[LC-ωPBE-D3(BJ)/SMD//B3LYP-D4] Si-O cleavage by HF₂⁻(aq) in a borosilicate glass model (cluster: Si(OH)₃-OB(OH)₃⁻), 3 extra explicit H2O, [etchant] = 1 M, associative pathway (remark: this method missed its lab check; continuum solvation is poor at so high a charge): ΔG‡ at 25 °C (maximum rise in G from the reactants or any prior minimum) = 63.9 kJ mol⁻¹, log10 of the reaction rate per bond in 1/s from the Eyring equation at 25 °C with 1 M etchant = 1.6
[LAK on r2SCAN geometries] amorphous indium gallium zinc oxide with an atomic ratio of In:Ga:Zn = 3:1:2, In atom (bonded to 5 O; 3.38 Å from the defect) at an O vacancy (charge +2; the missing O was bonded to 3 In and 1 Zn; nearest metals In at 2.4 Å, In at 2.4 Å, In at 2.4 Å, Zn at 2.9 Å and In at 3.2 Å) (remark: such values missed their lab check, which had only other elements; a learned potential made the glass): nuclear quadrupole interaction constant C_Q(¹¹⁵In) = 156 MHz
[PBE0-D3(BJ) on r2SCAN+rVV10 geometries] a-C:H with a hydrogen content of 36 at.% (simulation cell C₉₆H₅₄), one NO molecule, bottleneck in one amorphous cell, ringed by 26 C atoms, centred 1.38 Å from the closest atom of the unperturbed matrix, shortest contact d(N–H) = 1.56 Å (remark: not checked against measurements; the glass is a bond-switching model; the search can miss sites where the gas takes an electron or reacts; the barrier is only a lower bound for its path): activation energy of permeability (peak of the lowest-barrier path across the glass, gas-phase reference) = 1.71 eV, activation energy for diffusion, from the most stable site to the top of the easiest path through the glass = 1.97 eV
[r²SCAN] amorphous Ga-Zn oxide (Ga:Zn = 1:2), H atom (neighbours Ga at 1.69 Å (which has 3 O), Zn at 1.75 Å (3 O); nearest O at 2.65 and 2.75 Å) at an O vacancy holding one H (charge 0; as H on metal; the missing O was bonded to 1 Ga and 2 Zn; nearest metals Ga at 1.8 Å, Zn at 1.9 Å, Zn at 2.1 Å, Zn at 3.0 Å and Ga at 3.4 Å) (remark: not checked against measurements; a learned potential made the glass; this form is never the stable one in HSE06): ¹H isotropic hyperfine coupling constant = -0.5 MHz, smallest-magnitude eigenvalue of the ¹H hyperfine matrix = -1.1 MHz, A_mid(¹H) (hyperfine principal value of intermediate magnitude) = 1.1 MHz, ¹H A-tensor principal value (largest by absolute value) = -1.6 MHz
[DD-RSH-CAM] α-GeSe in Pnma, H on Se's site: shortest H–Ge bond length, q = +1 = 1.76 Å, off-center distance of the H dopant, charge state +1 = 0.99 Å, shortest H–Ge bond length, q = -1 = 1.65 Å, off-center distance of the H dopant, charge state -1 = 1.27 Å
[r²SCAN] wurtzite AlN, Alᵢ, ground-state structure at each charge state q (remark: not checked against measurements): Ω_rel at q = 0 = 19.7 Å^3, rate of change of formation energy with (001) in-plane biaxial tensile strain at charge 0 = -76 meV/%, dE_f/dε for uniaxial stress ∥ [100] (ε > 0 in tension, q = 0, min. over orientations) = -63 meV/%, dE_f/dε for uniaxial stress ∥ [100] (ε > 0 in tension, q = 0, max. over orientations) = -9 meV/%
[scalar-relativistic r2SCAN] isolated neutral Ag–Sn atom pair, pair potential normalized to the Coulomb repulsion of the bare nuclei, lowest electronic state obtained (remark: not checked against measurements): Coulomb screening factor for atoms 0.35 Å apart = 0.0924, Coulomb screening factor for atoms 0.4 Å apart = 0.0730, Coulomb screening factor for atoms 0.45 Å apart = 0.0594, Coulomb screening factor for atoms 0.5 Å apart = 0.0492, Coulomb screening factor for atoms 0.6 Å apart = 0.0337, Coulomb screening factor for atoms 0.7 Å apart = 0.0225
[HSE06-D3//r2SCAN+rVV10] AlMe3 adsorbed on chlorinated monoclinic HfO2(-111), with 2.3 terminal Cl and 6.9 bridging Cl per nm², coverage 0.76 × 10¹⁴ cm⁻², molecular state (remark: not checked against measurements): E_ads (vs. ½ Al2Me6) = -0.21 eV